Simulation summary

According to SevenNet-0 (machine-learned potential), Ga4Al3PAs6 in R3m ([0001] axis strained uniaxially by -1.5%) (remark: without LO-TO splitting) has a top optical phonon of 357 cm⁻¹.
According to rVV10, Ge3In2S6 in R3m (cell parameters taken from Ge3Bi2S6) (remark: without LO-TO splitting) has a top optical phonon of 283 cm⁻¹.
According to HSE12s+SOC, La4ZrPb3O4 in I4mm has a density of states within about 0.4 eV of the Fermi level of 0.247 states/eV per atom.
According to TASK, GeIn4STe6 in P-3m1 has a density of states within about 0.4 eV of the Fermi level of 0.151 states/eV per atom.